Calculated properties

wurtzite ZnO containing 4.17 at.% calcium relative to total cations, zero stress, one Zn₄₆Ca₂O₄₈ special quasirandom structure (SQS) / DFT (LDA) (remark: not checked against measurements) / electromechanical coupling kt² 8.7 %